DFT results

compound  symmetry  theory  remark  result
orthorhombic As2 In3 P1  Imm2, no. 44  DFT (PBEsol)  -  enthalpy of formation -0.20 eV per atom
CdHfZn4  P6/mmm  r2SCAN meta-GGA  -  product of resistivity and electron mean free path along the c direction 11.61 10⁻¹⁶ Ω m²
rhombohedral niobium molybdenum sulfide Nb$_3$MoS$_8$  R3m, no. 160  rVV10  doubtful: the cell and its end members may not have kept one structure  mixing enthalpy with respect to R3m MoS$_2$ and R3m NbS$_2$ 4.899 meV/atom
tetragonal intermetallic Ti$_3$MoWAl  I4/mmm, no. 139  PET-MAD-S 1.6 (machine-learned potential)  without LO-TO splitting  ω$_{max}$(Γ) 329 1/cm